Computed values

[r²SCAN+D3(BJ)-ATM] Ti3V3C5N (P4/mmm) (remark: doubtful: the cells may be in different spin or electronic states, so their differences needn't come from the stated change): density of states within about 0.4 eV of the Fermi level = 0.448 states/eV per atom, spin polarisation near the Fermi level = 13.78 %, largest spin moment on one atom = 0.661 μB
[HSE06] rhombohedral BiYLaTe (#160): density of states within about 0.2 eV of the Fermi level = 0.365 states/eV per atom, mean Fermi velocity = 7.344 10⁵ m/s